First-principles data

[DFT-LDA] scandium tin telluride ScSnTe in P4/nmm, biaxially strained by +0.5% in the (001) plane: lowest zone-center optical phonon frequency (negative if imaginary) = 41.42 1/cm
[GGA-PBEsol] Pt-Ag compound PtAg in R-3m, at the lattice parameters of PtPd: lowest zone-center optical phonon frequency (negative if imaginary) = 99.13 1/cm
[DFT-LDA] CaCd2ZnS4 in R3m: lowest zone-center optical phonon frequency (negative if imaginary) = 17.98 1/cm
[GGA-PBEsol] chromium boride CrB in Cmcm, sheared by +3.6% between the [100] and [010] axes: lowest zone-center optical phonon frequency (negative if imaginary) = 284.3 1/cm
[r²SCAN] Cu2B2S3Se in C2, biaxially strained by -2% in the (001) plane: lowest zone-center optical phonon frequency (negative if imaginary) = 84.48 1/cm, relative permittivity εr (electronic contribution, averaged over directions) = 8.181, long-wavelength refractive index n∞ averaged over polarisation directions = 2.860
[MACE-MPA-0 (machine-learned potential)] zirconium hafnium aluminum carbide ZrHfAlC in P-3m1: lowest zone-center optical phonon frequency (negative if imaginary) = 59.67 1/cm
[r²SCAN] BeZn2PbTe4 in P-42m: lowest zone-center optical phonon frequency (negative if imaginary) = 37.58 1/cm
[HSE] BaMgCu2 in R-3m: lowest zone-center optical phonon frequency (negative if imaginary) = 62.04 1/cm